r2SCAN gives MgAu2Zn2 in I4/mmm a principal EFG component Vzz at the Au site of -34.8 ×10²¹ V/m² and a ηQ(Au) of 0.00.

r2SCAN predicts that the 193Ir Mössbauer spectrum of UIrSi3 in I4mm has an Ir quadrupole splitting of -1.19 mm/s, a principal EFG component Vzz at the Ir site of -7.68 ×10²¹ V/m² and a ηQ(Ir) of 0.09.

r²SCAN with HSE06 band edges predicts that Gd on Hf's site in Hf3TiO8 in P-1 (site 2i at 0.22 0.29 0.48, in the growth that favours it most) has a charge-state -1 formation energy (EF at the VB maximum) of 3.17 eV.

r²SCAN with HSE06 band edges gives Sr-site Li in tetragonal Sr2MgMoO6 a 0–0 transition energy for electron capture starting from charge state 0 of 2.61 eV, a relaxation energy E_rel (electron capture, initial charge 0) of 1.14 eV, a mean phonon energy ħω for electron capture at q = 0 of 51 meV, a lower bound on the Huang–Rhys factor S for electron capture in charge state 0 of 22.4, a classical energy barrier to non-radiative electron capture by the defect in charge state 0 of 0.47 eV and an Eem (radiative e⁻ capture, initial charge 0) of 1.47 eV.

r²SCAN+rVV10 gives the V(110)/LiTaO3(11−20) interface (remark: this method failed a lab check: a work of adhesion's change between two substrates) a work of separation of 2.56 J/m², a work of adhesion (lesser of the work of separation and twice the metal surface energy) of 2.56 J/m² and an equilibrium contact angle of 97 °.

r2SCAN predicts that the 197Au Mössbauer spectrum of La2Ag3AuSn4 in P-4m2 has an Au quadrupole splitting of -0.81 mm/s, a principal EFG component Vzz at the Au site of -7.61 ×10²¹ V/m² and a ηQ(Au) of 0.00.

DD-RSH-CAM gives Si-site vanadium in β-SiC (remark: further charges may be stable) a zero-phonon line (ZPL) for hole capture at q = 0 of 1.12 eV, a Franck–Condon relaxation energy on hole trapping by the 0 charge state of 0.37 eV, an average phonon energy ⟨ħω⟩ for hole trapping at a defect of charge 0 of 92 meV, a lower bound on the Huang–Rhys factor S for hole capture in charge state 0 of 4.0, a classical hole capture barrier (q = 0) of 0.38 eV and a luminescence peak if a centre of charge 0 captures a hole radiatively of 0.75 eV.

r²SCAN+rVV10 gives BiBr3 in C2/m a root-mean-square displacement of Bi along one axis at 298 K of 0.150 angstrom and a root-mean-square displacement of Br along one axis at 298 K of 0.181 angstrom.

r2SCAN gives the 193Ir Mössbauer spectrum of LaIrO4 in P21/c an Ir quadrupole splitting of 2.11 mm/s, a principal EFG component Vzz at the Ir site of 13.3 ×10²¹ V/m² and a ηQ(Ir) of 0.39.

r²SCAN+rVV10 with HSE06 band edges gives the K2S3(010) (Cmc21)/CaO2(001) (I4/mmm) interface (remark: this method missed its lab check) a ΔEc (K2S3 relative to CaO2) of -0.82 eV.

r2SCAN gives ZnIrCl6 in C2 a TC of 140 K, a stiffness constant D in the magnon dispersion E = Dq² of 444 meV Å² and an exchange stiffness parameter of 0.99 pJ/m.

r²SCAN with spin–orbit coupling predicts that alpha-KGdW2O8 has a MAE per unit volume of 0.017 MJ/m³ and an anisotropy energy E_ani of 0.017 meV per magnetic atom.

r2SCAN predicts that Sc2AuGa in P4/mmm has a principal EFG component Vzz at the Au site of 1.66 ×10²¹ V/m² and a ηQ(Au) of 0.00.

r2SCAN gives BaAuZn in C2/m a principal EFG component Vzz at the Au site of 18.7 ×10²¹ V/m² and a ηQ(Au) of 0.30.

r2SCAN predicts that MgZr3PdPt2In2 in Amm2 has a principal EFG component Vzz at the Pt site of 32.0 ×10²¹ V/m² and a ηQ(Pt) of 0.40.

r2SCAN predicts that the 193Ir Mössbauer spectrum of Ni4IrZn3 in Pmma has an Ir quadrupole splitting of 0.88 mm/s, a principal EFG component Vzz at the Ir site of 5.63 ×10²¹ V/m² and a ηQ(Ir) of 0.28.

r²SCAN with HSE06 band edges predicts that Hf-site Ta in Ba3HfF10 in Cmcm (growth conditions most conducive to defect formation) has a charge-state +1 formation energy (EF at the VB maximum) of -6.06 eV, a charge-state 0 formation energy (EF at the VB maximum) of 0.04 eV and a charge-state -1 formation energy (EF at the VB maximum) of 8.50 eV.

r²SCAN+rVV10 predicts that the Be(0001)/rutile-type TiO2(110) interface (remark: this method failed its lab check) has a work of separation of 1.20 J/m², a work of adhesion (lesser of the work of separation and twice the metal surface energy) of 1.20 J/m² and an equilibrium contact angle of 114 °.

r2SCAN gives Pu2TcPt3Si4 in P-4m2 a principal EFG component Vzz at the Tc site of 2.52 ×10²¹ V/m², a magnitude of the Tc quadrupole coupling constant of 7.85 MHz and a highest-frequency Tc NQR line of 1.31 MHz.

r2SCAN gives Ca5Si2O8(SO4) in Pnma (at a temperature of 300 K) a 4ph percentage of the scattering rate of heat-carrying modes of 24 and a 100 × κC/(κP + κC) of 49.

r2SCAN gives the 197Au Mössbauer spectrum of SrAu2InGa in I-4m2 an Au quadrupole splitting of -1.09 mm/s, a principal EFG component Vzz at the Au site of -10.3 ×10²¹ V/m² and a ηQ(Au) of 0.09.

r²SCAN with HSE06 band edges gives O on F's site in Ba2ZnF6 in I4/mmm (site 4c at 0 0.5 0) a (+/0) level relative to the valence band maximum of 0.89 eV.

r²SCAN with HSE06 band edges gives an Al/In2AsP(001) Schottky contact (remark: this method failed a lab check: a barrier's change between two contacts on one III–V crystal; this method failed a lab check: a barrier's change between two nitrides or other such compounds on Si or Ge) a ΦBn of -0.10 eV.

r2SCAN gives the 193Ir Mössbauer spectrum of SrIrSb in Pnma an Ir quadrupole splitting of 2.60 mm/s, a principal EFG component Vzz at the Ir site of 16.8 ×10²¹ V/m² and a ηQ(Ir) of 0.19.